* KZnBP2O8 in #15: r2SCAN meta-GGA ⟨q_Bader⟩(K) 0.90 e, ⟨q_Bader⟩(Zn) 1.41 e, ⟨q_Bader⟩(B) 2.47 e, ⟨q_Bader⟩(P) 3.90 e, ⟨q_Bader⟩(O) -1.57 e
* Li3YU2Te6 in #12: r²SCAN+rVV10 electron density-of-states effective mass 0.85 mₑ, effective density of states in the conduction band at 300 K 2e+19 cm^-3, gap to the next-higher conduction band in the same spin channel 0.00 eV, mh 12 mₑ, valence-band density-of-states effective mass 13 mₑ, valence band effective density of states Nv at 300 K 1.1e+21 cm^-3
* C12H12CrO6 in #146: r²SCAN+rVV10 shifted to the HSE06 gap direct optical absorption onset E_onset at 1 μm⁻¹ 4.41 eV, calculated energy difference ΔE (absorption onset minus band gap) 0.01 eV, direct optical absorption onset E_onset at 10 μm⁻¹ 4.41 eV, direct optical absorption coefficient α at λ = 589 nm 0.00 per μm, theoretical maximum power conversion efficiency of a 0.5 μm thick solar cell from direct absorption 0.0 %
* Na2GeO2(OH)2·5H2O in #4: r²SCAN+rVV10 E_f -1.31 eV atom⁻¹
* KNaGdNbO5 in #129: r2SCAN meta-GGA Na quadrupolar coupling magnitude 1.90 MHz, frequency of the uppermost Na NQR line 0.952 MHz, Vzz(Gd) 3.68 ×10²¹ V/m², EFG asymmetry parameter η at the Gd site 0.00, Gd quadrupolar coupling magnitude 113 MHz, frequency of the uppermost Gd NQR line 56.6 MHz
* Sr2Rh3AgBi4 in P-4m2: r²SCAN+rVV10 E_f -0.42 eV atom⁻¹
* Ba2Pd6ZnSn in #12: r2SCAN meta-GGA ⟨ε2^inter⟩ (800–2500 nm) 23
* LaPdAgIn in #160: r2SCAN meta-GGA dip position in the reflection spectrum 470 nm, reflectance at the dip 36 %